At the PET-MAD-S 1.6 (machine-learned potential) level, Au8SF6 (R-3) shows a Hill shear modulus of 10.07 GPa, a modulus of elasticity (Hill average) of 29.08 GPa, a second-order elastic constant C11 of 103.3 GPa, a second-order elastic constant C12 of 85.20 GPa, a second-order elastic constant C13 of 79.73 GPa and a second-order elastic constant C33 of 95.17 GPa.
At the sX-LDA level, AsBr₂Cd₃Cl (#6) (using the Cd₃SbBr₂Cl cell parameters) shows a calculated min. direct gap of 1.283 eV.
At the PBEsol+DMFT level, Nb₂S₃V (#155) shows a max. long-lived d moment (PM state) of 0.756 Bohr magnetons, a highest instantaneous on-site magnetic moment of the d electrons of 2.061 Bohr magnetons and a quasiparticle mass enhancement 1/Z of 1.438.
At the r²SCAN+rVV10 level, SnZn4Se4Te (R3m) (remark: without LO-TO splitting) shows a highest phonon wavenumber at q = 0 (without LO–TO splitting) of 256 1/cm.
At the rev-vdW-DF2 level, YScIn2N4 (C2/m) shows a formation energy per atom of -0.94 eV atom⁻¹.
According to DFT (PBEsol), CaSn4Se3S2 (Cm) has a min. optical phonon freq. at Γ (imag. as negative) of -38.44 1/cm.
At the PET-OMat-S (machine-learned potential) level, ordered SrMgAuSi₁.₅Ge₀.₅ (#5) shows a volume per atom of 21.1 Å³/atom.
At the DFT (r2SCAN) level, CaCdNaSb (#216) (remark: doubtful: the gap is so narrow that the bands may be inverted) shows a CBM effective mass of 0.46 m_e.
At the DFT (r2SCAN) level, AsGa₅NP₃ (#160) (remark: without LO-TO splitting) shows a highest phonon wavenumber at q = 0 (without LO–TO splitting) of 593 1/cm.
At the vdW-DF-cx level, Ba₂H₄Pd (#139) (remark: without LO-TO splitting) shows a highest phonon wavenumber at q = 0 (without LO–TO splitting) of 1718 1/cm.
According to N12, Cd₂MgO₃ (#71) has a volume per atom of 11.8 Å³/atom.
At the DFT (PBEsol) level, AgGaSe2O8 (C2/m) shows a volume per atom of 13.5 Å³/atom.